We ran DFT-r2SCAN on Mg3RhAl3Si2 (P-62m, no. 189) and found that its unit-cell parameter a is 6.664 Å, its unit-cell parameter c is 3.964 Å, its ρ is 3.408 g/cc and its nearest-neighbor distance averaged over all atoms is 2.612 Å. We ran DFT-r2SCAN on Pd5AgSe (P4/mmm) and found that its unit-cell parameter a is 4.004 Å, its unit-cell parameter c is 7.071 Å, its ρ is 10.53 g/cc and its nearest-neighbor distance averaged over all atoms is 2.611 Å. When CuGaBr4 (C2) is calculated with DFT-r2SCAN, the unit-cell parameter a is 8.205 Å, the unit-cell edge length b is 10.63 Å, the unit-cell parameter c is 5.802 Å, the ρ is 4.202 g/cc, the nearest-neighbor distance averaged over all atoms is 2.371 Å and the mean separation ⟨d⟩ between copper and its 4 closest neighbors is 2.444 Å. We ran DFT-HSE06 on ScNbO4 (scandium orthoniobate) (C2/m, no. 12) and found that its unit-cell parameter a is 12.85 Å, its unit-cell edge length b is 3.889 Å, its unit-cell parameter c is 6.833 Å, its ρ is 4.107 g/cc, its nearest-neighbor distance averaged over all atoms is 1.922 Å and its interaxial angle β in the conventional cell is 107.1 degrees. We ran DFT-PBEsol on CaAg3Ga2 (P6/mmm, no. 191) and found that its unit-cell parameter a is 5.614 Å, its unit-cell parameter c is 4.252 Å, its ρ is 7.199 g/cc and its nearest-neighbor distance averaged over all atoms is 2.768 Å. We ran r2SCAN+rVV10 on SnTiO3 (P2_1/m, no. 11) (-1.2% equibiaxial strain in (010)) and found that its unit-cell parameter a is 6.077 Å, its unit-cell edge length b is 3.679 Å, its unit-cell parameter c is 6.620 Å, its ρ is 5.169 g/cc, its nearest-neighbor distance averaged over all atoms is 1.887 Å and its smallest first-neighbour distance of tin is 2.100 Å. When K3ZnF6 (P-1, no. 2) (-1.5% equibiaxial strain in (001)) is calculated with DFT-r2SCAN, the unit-cell parameter a is 5.898 Å, the unit-cell edge length b is 5.905 Å, the unit-cell parameter c is 6.353 Å, the ρ is 3.057 g/cc, the nearest-neighbor distance averaged over all atoms is 2.138 Å and the smallest first-neighbour distance of fluorine is 1.924 Å. When Ge2SiC (P-4m2, no. 115) (+0.75% [110] uniaxial strain) is calculated with DFT-r2SCAN, the unit-cell parameter a is 3.580 Å, the unit-cell parameter c is 5.138 Å, the ρ is 4.675 g/cc, the nearest-neighbor distance averaged over all atoms is 2.152 Å, the smallest first-neighbour distance of carbon is 2.095 Å and the d_max from C to its first coordination shell is 2.095 Å. We ran DFT-r2SCAN on InGaPSb (P3m1, no. 156) and found that its unit-cell parameter a is 4.241 Å, its unit-cell parameter c is 6.991 Å, its ρ is 5.142 g/cc and its nearest-neighbor distance averaged over all atoms is 2.491 Å. When SnGeSb2S5 (R3m, no. 160) is calculated with rVV10, the unit-cell parameter a is 3.953 Å, the unit-cell parameter c is 50.07 Å, the ρ is 4.375 g/cc and the nearest-neighbor distance averaged over all atoms is 2.694 Å. We ran DFT-r2SCAN on MgY3O (Pm-3m, no. 221) and found that its unit-cell parameter a is 4.835 Å, its ρ is 4.511 g/cc and its nearest-neighbor distance averaged over all atoms is 2.618 Å. We ran DFT-r2SCAN on SnGe (C2/m) (at 4 GPa) and found that its unit-cell parameter a is 14.00 Å, its unit-cell edge length b is 4.244 Å, its unit-cell parameter c is 7.362 Å, its ρ is 5.894 g/cc, its nearest-neighbor distance averaged over all atoms is 2.510 Å and its smallest first-neighbour distance of germanium is 2.419 Å.